formula  space group  case  functional  remark  calculated widest band gap in the vicinity of the Fermi level [eV]
calcium rhodium fluoride CaRhF6  R-3  point defect La_Ca, 1 in 4  M08-HX  doubtful  3.186
Na4FeO3  Cc  neutral Fe interstitial, 48-atom cell  HSE06 hybrid DFT  doubtful  0.750